Calculated properties

With r2SCAN, we obtain for RuTi (Pm-3m) an average Bader charge of Ru of -1.43 e and an average Bader charge of Ti of 1.43 e.